DFT results

At the DD-PBE0 on HSE06 geometries level, the point defect Co_{Mg} in MgO (charge -1, spin 1, about Oh symmetry, nucleus: Mg with 6 O at 2.01 to 2.11 Å, 4.22 Å from the atom with the most spin, mean of 6 alike) (remark: the isotropic part lacks core polarization) shows an A_iso(²⁵Mg) of -0.91 MHz and a b(²⁵Mg) = (A∥ − a)/2 of -0.11 MHz.